First-principles data

La₃Al₂ [Immm] by r2SCAN => reflectance (λ = 450 nm) 59 %, reflectance (λ = 550 nm) 62 %, reflectance (λ = 633 nm) 59 %, reflectance (λ = 650 nm) 58 %